Calculated properties

With PBE, we obtain for HfTaN$_2$ in P-6m2 (+0.5% [0001] uniaxial strain) a volume of 11 Å³ per atom.

With SevenNet-0 (machine-learned potential), we obtain for Mg2GeSiO6 in Cc (-1.2% biaxial strain in the (010) plane) a strain-induced change in total energy of 2.045 meV/atom and an avg. in-plane stress (+ = tension) of -2.528 GPa.